## MgIrGa4 (space group Pmma)
DFT-r2SCAN results
magnitude of e²qQ/h at the Ir site: 83.8 MHz
highest-frequency Ir NQR line: 42.9 MHz

## MgPt2Zn3 (space group P6/mmm)
DFT-r2SCAN results
principal EFG component Vzz at the Pt site: -17.4 ×10²¹ V/m²
electric field gradient asymmetry η at the platinum nucleus: 0.48

## Li4MnFeO6 (space group C2)
r²SCAN with spin–orbit coupling results
m_orb(Mn) for M ∥ b: -0.012 μB
m_orb(Fe) for M ∥ b: 0.006 μB
orbital contribution to the Mn magnetic moment with spins oriented along [0.92 0 1]: -0.013 μB
orbital contribution to the Fe magnetic moment with spins oriented along [0.92 0 1]: 0.006 μB

## Mn2Pd9Bi (space group P4/mmm)
r²SCAN with spin–orbit coupling results
μ_orb of Mn (spins ∥ c): 0.013 μB
m_orb(Mn) for M ∥ a: 0.016 μB